First-principles data

[DFT-HSE06] HfMoS2TeSe (space group Imm2) (remark: doubtful: it includes the strain energy of another functional's geometry): mixing enthalpy with respect to Imm2 Hf₂S₂TeSe and Imm2 Mo₂S₂TeSe = 121.4 meV per atom